Simulation summary

## clean NiSi(010) surface (indexed in Pnma with b as the shortest axis), N atom (bonded to 3 C, and to Si of the surface) of intact adsorbed NMe3, adsorbed at an areal density of 0.89/nm²
r2SCAN ΔSCF on r2SCAN+rVV10 geometries results
remark: its lab check passed, but had no case like this; the thin slab distorts; the surface is metastable, as it has a lower form
N 1s core-level binding energy relative to EF (calibrated against one experimental peak): 401.12 eV

## bare β-Si3N4 (0001) surface, N atom (bonded to H, C and Si, and to Si of the surface; donating an H bond to N; N-C 1.51 Å, N-Si 2.17 Å, N-surface Si 1.74 Å) of intact adsorbed SiH2(NHtBu)2, adsorbed at an areal density of 0.67/nm²
PBEsol ΔSCF on r2SCAN+rVV10 geometries results
remark: its lab check passed, but had no case like this; the surface is metastable, as it has a lower form; partly dissociated, with a bond stretched by over 18%; at best metastable, as a reacted form is lower
EB(N 1s) (adsorbate-free surface E_vac = 0, calibrated to one experimental line): 403.97 eV
N 1s core-level shift with respect to the substrate line: 1.16 eV